DFT results

When orthorhombic Cu₂Pd₃Ge (space group Cmmm) (-3% axial strain in the [010] direction) is calculated with hybrid DFT (HSE06), the volume is 14 Å³ per atom.

When InAl3AsP3 (space group Amm2) is calculated with DFT-PBEsol, the volume is 22 Å³ per atom.

We ran revPBE0 on rhombohedral CdB₂GeO₆ (space group R3̄) and found that its volume is 10 Å³ per atom.

We ran DFT-PBEsol on rhombohedral Fe₃Cd₂Si (space group R3̄m) and found that its volume is 14 Å³ per atom.

We ran GFN1-xTB (tight binding) on InGaP2 (space group R3m) and found that its volume is 24 Å³ per atom.

We ran mBEEF on tetragonal Ba₃SiSe₅ (space group I4/mcm) and found that its volume is 31 Å³ per atom.

When SrAl2C2 (space group P-3m1) (+1% biaxial strain in the (0001) plane) is calculated with LAK, the volume is 14 Å³ per atom.

We ran optB88-vdW on orthorhombic Mg₂SrBaSeS₃ (space group Pmm2) and found that its volume is 25 Å³ per atom.

When Pb2SeTe (space group Pmm2) (+0.8% uniaxial strain along [010]) is calculated with PET-MAD-S 1.6 (machine-learned potential), the volume is 33 Å³ per atom.

When tetragonal ZnMgO₂ (space group P4̄m2) (at p = 1.5 GPa) is calculated with PET-OMAD-S (machine-learned potential), the volume is 12 Å³ per atom.

When SrCa2S3 (space group P-3m1) is calculated with DFT-PBEsol, the volume is 24 Å³ per atom.

We ran rSCAN on rhombohedral SnCdAsSb (space group R3m) (+4.5% axial strain in the [0001] direction) and found that its volume is 33 Å³ per atom.